* Ir6Nb7 (R-3m), neutral Ir monovacancy, 52-atom cell: r2SCAN mean outward NN displacement Δr around the defect -0.027 Å, maximum displacement of a host atom from its unrelaxed position 0.224 Å
* Pd3Au4Cu (C2/m), neutral Cu vacancy, 32-atom cell: r2SCAN mean outward NN displacement Δr around the defect -0.010 Å, maximum displacement of a host atom from its unrelaxed position 0.023 Å
* LuNa3Cl6 (R3), neutral Na monovacancy (site 2 of 3), 30-atom cell: r2SCAN mean outward NN displacement Δr around the defect 0.036 Å, maximum displacement of a host atom from its unrelaxed position 0.197 Å
* Sr3Mg9Zn2 (Immm), neutral Sr vacancy (17-fold site), 42-atom cell: r2SCAN mean outward NN displacement Δr around the defect -0.127 Å, maximum displacement of a host atom from its unrelaxed position 1.181 Å
* Ga2In4As5Sb (P1), neutral Ga monovacancy (site 2 of 2), 24-atom cell: r2SCAN mean outward NN displacement Δr around the defect -0.498 Å, maximum displacement of a host atom from its unrelaxed position 2.145 Å
* In2Al5P4As3 (R3m), neutral P-on-As antisite (site 1 of 3), 42-atom cell: r2SCAN mean outward NN displacement Δr around the defect -0.060 Å, maximum displacement of a host atom from its unrelaxed position 0.072 Å
* Al4Cu3PdLa2 (P-4m2), neutral Cu monovacancy (4-fold site), 40-atom cell: r2SCAN mean outward NN displacement Δr around the defect -0.475 Å, maximum displacement of a host atom from its unrelaxed position 0.506 Å
* InAu5Mn (P4/mmm), neutral Mn monovacancy, 28-atom cell: r2SCAN mean outward NN displacement Δr around the defect -0.026 Å, maximum displacement of a host atom from its unrelaxed position 0.074 Å
* Mo2TiSi2C5 (P3m1), neutral C monovacancy (site 2 of 5), 40-atom cell: r2SCAN mean outward NN displacement Δr around the defect -0.024 Å, maximum displacement of a host atom from its unrelaxed position 0.387 Å
* SnGe11 (C222), neutral Ge monovacancy (site 4 of 5), 24-atom cell: r2SCAN mean outward NN displacement Δr around the defect -0.202 Å, maximum displacement of a host atom from its unrelaxed position 0.226 Å
* PdNb5Ta2 (I4/mmm), neutral Ta-on-Pd antisite, 32-atom cell: r2SCAN mean outward NN displacement Δr around the defect -0.003 Å, maximum displacement of a host atom from its unrelaxed position 0.016 Å
* VTi5C3N3 (Pm), neutral N monovacancy (next to 5 Ti and 1 V), 24-atom cell: r2SCAN mean outward NN displacement Δr around the defect 0.081 Å, maximum displacement of a host atom from its unrelaxed position 0.098 Å